Simulation summary

Calculations on cubic C in Fd3̄m, #227 ([110] tensile deformation with full transverse and shear relaxation) with r2SCAN yield a spacing of the C-C neighbours stretched most by the load at 12.5% strain in tension of 1.670 Å, a spacing of the C-C neighbours stretched most by the load at 15% strain in tension of 1.698 Å and a spacing of the C-C neighbours stretched most by the load at 17.5% strain in tension of 1.727 Å.